Simulation summary

Compound, Space group, System, Method, Remark, Defect formation enthalpy ΔHf [eV]
Hf2Pt2S3Se5, -, "neutral Se vacancy (site 3 of 3) in a sheet, 36-atom cell, from the pure elements", r2SCAN+SOC, doubtful: it includes the strain energy of another functional's geometry, 1.66
SrMgAlSn₂, I4̄m2, "neutral Sn interstitial (Snᵢ), 45-atom supercell, referenced to the pure elements", MACE-MPA-0 (machine-learned potential), -, 1.18
SrZnSi, P63/mmc, "neutral C interstitial, 24-atom cell, from the pure elements", SevenNet-0 (machine-learned potential), -, 2.13
ordered Sn₀.₁Ge₀.₂Si₀.₇, P1, "neutral vacancy on the Si sublattice (V_{Si}) (site 2 of 7), 30-atom supercell, referenced to the pure elements", PBEsol, doubtful, 2.00
SrRh₆As₄, P6̄m2, "neutral As on the Rh site (As_{Rh}) (12-fold site), 33-atom supercell, referenced to the pure elements", HSE06, doubtful: it includes the strain energy of another functional's geometry, 2.73
portlandite (CaH₂O₂), -, "neutral vacancy on the H sublattice (V_{H}), 45-atom supercell, referenced to the pure elements", MS0, doubtful: it includes the strain energy of another functional's geometry, 2.57
weberite-type Ag₂CoAlF₇, -, "neutral vacancy on the F sublattice (V_{F}) (next to 1 Al), 44-atom supercell, referenced to the pure elements", HSE06, doubtful: it includes the strain energy of another functional's geometry, 4.26
V₂Pt₉Zn, P4/mmm, "neutral vacancy on the Zn sublattice (v_{Zn}), 48-atom supercell, referenced to the pure elements", r2SCAN, -, 2.10
In₃N₂As, Cm, "neutral vacancy on the In sublattice (V_{In}) (site 4 of 6), 36-atom supercell, referenced to the pure elements", PBEsol, -, 4.40
Al₅P₂AsSb₂, Cm, "neutral P on the Al site (P_{Al}) (next to 1 P and 3 Sb), 30-atom supercell, referenced to the pure elements", HSE06, doubtful: it includes the strain energy of another functional's geometry, 2.33
Y₂CI₂, P3̄m1, "neutral vacancy on the C sublattice (V_{C}), 45-atom supercell, referenced to the pure elements", rVV10, doubtful, 1.13
Ta4CoP, I422, "neutral P vacancy, 24-atom cell, from the pure elements", HSE06, doubtful: it includes the strain energy of another functional's geometry, 6.29
InGaAlAs₃, P3m1, "neutral vacancy on the As sublattice (V_{As}) (next to 3 Al and 1 In), 24-atom supercell, referenced to the pure elements", optPBE-vdW, -, 3.13
MnIrPt₂, P4/mmm, "neutral Mn on the Ir site (Mn_{Ir}), 32-atom supercell, referenced to the pure elements", OFR2, doubtful: it includes the strain energy of another functional's geometry, -0.45
Cd₆S₅Se, Cm, "neutral vacancy on the S sublattice (V_{S}) (site 4 of 5), 24-atom supercell, referenced to the pure elements", r2SCAN, -, 2.95
MgTa₃B₈, P6/mmm, "neutral vacancy on the Ta sublattice (V_{Ta}) (site 2 of 2), 48-atom supercell, referenced to the pure elements", r2SCAN, doubtful, 2.21
Hf₄BN₃, Pm3̄m, "neutral vacancy on the N sublattice (V_{N}), 32-atom supercell, referenced to the pure elements", PET-MAD-S 1.6 (machine-learned potential), -, 3.81
NaBe₄As₃, P4/mmm, "neutral interstitial H atom (Hᵢ), 64-atom supercell, referenced to the pure elements", AM05, doubtful: it includes the strain energy of another functional's geometry, 2.09
Mg₇In₂Ga, P3m1, "neutral vacancy on the Ga sublattice (V_{Ga}), 70-atom supercell, referenced to the pure elements", r2SCAN, -, 1.25
Ir₂RhCo₄Ni, P4/mmm, "neutral Rh on the Ni site (Rh_{Ni}), 32-atom supercell, referenced to the pure elements", MACE-MPA-0 (machine-learned potential), -, 0.03
SnGeS₂Se₂, P3m1, "neutral Ge interstitial (Geᵢ), 24-atom supercell, referenced to the pure elements", rVV10, -, -0.74
ordered Hf₀.₂₅Zr₀.₇₅Se₂, R3̄m, "neutral interstitial Li atom (Liᵢ), 24-atom supercell, referenced to the pure elements", optB88-vdW, doubtful: it includes the strain energy of another functional's geometry, -1.85
SrPd3Au2, P6/mmm, "neutral Sr vacancy, 36-atom cell, from the pure elements", PET-OMat-S (machine-learned potential), -, 4.35
Cu₁₁Sb₃, Pm, "neutral vacancy on the Cu sublattice (V_{Cu}) (site 4 of 11), Cu-rich case, periodic cell with 28 atoms", MACE-MPA-0 (machine-learned potential), -, 0.24
Sc₃Ni₈In, R3m, "neutral vacancy on the Ni sublattice (V_{Ni}) (site 1 of 4), 36-atom supercell, referenced to the pure elements", r2SCAN+rVV10, doubtful: it includes the strain energy of another functional's geometry, 1.63
Y₆ScInN₈, P2/m, "neutral vacancy on the Y sublattice (V_{Y}) (site 4 of 4), 32-atom supercell, referenced to the pure elements", MACE-MPA-0 (machine-learned potential), -, 7.34
TiNbGa6, P4/mmm, "neutral Ti-on-Ga antisite (next to 8 Ga and 4 Ti), 32-atom cell, from the pure elements", HSE06, doubtful: it includes the strain energy of another functional's geometry, 0.23
TaPd9Ga2, P4/mmm, "neutral Pd vacancy (site 4 of 4), 48-atom cell, from the pure elements", rev-vdW-DF2, doubtful: it includes the strain energy of another functional's geometry, 1.73
La₆Sb₃As₂Te, C2/m, "neutral vacancy on the La sublattice (V_{La}) (next to 3 As and 3 Sb), 36-atom supercell, referenced to the pure elements", TM, doubtful: it includes the strain energy of another functional's geometry, 5.28
Mg₂IrSi₂, P4/mbm, "neutral Ir interstitial (Irᵢ), 40-atom supercell, referenced to the pure elements", r2SCAN, doubtful: it includes the strain energy of another functional's geometry, -0.12
SrMg₂Zn₉, C2/m, "neutral interstitial He atom (Heᵢ), 36-atom supercell, referenced to the pure elements", HSE06, doubtful: it includes the strain energy of another functional's geometry, 1.95
Pb₈S₄Se₃Te, P1̄, "neutral vacancy on the Pb sublattice (V_{Pb}) (site 2 of 4), 32-atom supercell, referenced to the pure elements", PBEsol, -, 2.14